Formula; Space group; System; observed; Method; Remark; Result
spinel AgIn5S8; -; -; -; DFT (r2SCAN); -; "vibrational frequency with the highest IR intensity 206 cm⁻¹; highest infrared intensity among the vibrational modes 4152 km/mol; sum of IR intensities 5491 km/mol; highest polar LO phonon frequency 330 cm⁻¹"
BiGaPt2Zr2; I-42d; -; -; DFT (r2SCAN); -; "dominant Raman mode frequency 183 cm⁻¹; percentage of the total Raman spectral area in the strongest line 40; Raman scattering efficiency S of the strongest mode 4400 ×10⁻⁹ per cm per sr; total Raman scattering efficiency 11000 ×10⁻⁹ per cm per sr; isotropic average of the electronic dielectric tensor 17.70"
CaO6TeTi; P312; -; -; DFT (r2SCAN); -; "largest thickness-shear coupling k² 0.3 %; max. e31,f (clamped film) 0.23 C/m2; energy-harvesting figure of merit FOM_max 0.37 GPa"
AlGeS; R-3m; conduction-band electrons; -; r2SCAN with spin–orbit coupling; The undoped crystal's own electrons and holes change the coefficient by 10 μV/K or more up to 10¹⁸ per cm³ at 600 K and up to 10¹⁹ at 900 K, and the second set's often at heavier doping and lower temperature too. Those values hang on the gap, and on giving electrons and holes the same relaxation time. r2SCAN usually makes a gap too narrow. HSE06 gives these bands a gap of 0.78 eV; "Seebeck coefficient at 600 K and a carrier concentration of 1e+18 cm⁻³ -328 μV K⁻¹; Seebeck coefficient at 600 K and a carrier concentration of 1e+19 cm⁻³ -443 μV K⁻¹; Seebeck coefficient at 600 K and a carrier concentration of 1e+20 cm⁻³ -255 μV K⁻¹; Seebeck coefficient at 600 K and a carrier concentration of 1e+21 cm⁻³ -98 μV K⁻¹"
Cd2Hg2Te5Zn; I-4m2; -; -; r2SCAN+rVV10 and r2SCAN; -; "vibrational frequency with the highest IR intensity 115 cm⁻¹; highest infrared intensity among the vibrational modes 459 km/mol; sum of IR intensities 1422 km/mol; highest polar LO phonon frequency 181 cm⁻¹"
YIn(BO3)2; R-3; -; -; DFT (r2SCAN); -; "vibrational frequency with the highest IR intensity 1228 cm⁻¹; highest infrared intensity among the vibrational modes 5508 km/mol; sum of IR intensities 8666 km/mol; highest polar LO phonon frequency 1379 cm⁻¹"
NiSbTi; F-43m; -; -; DFT (r2SCAN); -; "average phonon frequency of the Ti atoms 196 cm⁻¹; average phonon frequency of the Ni atoms 167 cm⁻¹; average phonon frequency of the Sb atoms 144 cm⁻¹"
AuIn5Te8; C2; -; -; r2SCAN+rVV10; -; "average phonon frequency of the Au atoms 53 cm⁻¹; average phonon frequency of the In atoms 113 cm⁻¹; average phonon frequency of the Te atoms 103 cm⁻¹"
Ga2O8Si2Sr; P21/c; at T = 600 K; -; DFT (r2SCAN); -; "frequency at which the normalised accumulated lattice thermal conductivity reaches 50% 45 cm⁻¹; frequency at which the normalised accumulated lattice thermal conductivity reaches 90% 141 cm⁻¹"
GaInMnS4; R3m; at T = 600 K; -; r2SCAN+rVV10; -; "frequency at which the normalised accumulated lattice thermal conductivity reaches 50% 51 cm⁻¹; frequency at which the normalised accumulated lattice thermal conductivity reaches 90% 111 cm⁻¹"
Ag2S2SnTe2Zn; Fmm2; conduction-band electrons; -; HSE06 with spin–orbit coupling; -; "peak relaxation-time-normalized power factor at 300 K 2.9 ×10¹⁰ W/(m K² s); peak relaxation-time-normalized power factor at 600 K 11 ×10¹⁰ W/(m K² s); peak relaxation-time-normalized power factor at 900 K 22 ×10¹⁰ W/(m K² s)"
CrB-type BMo; -; -; resistivity 25 μΩ cm (β, rhombic); DFT (r2SCAN); -; room-temperature resistivity 13.0 uOhm cm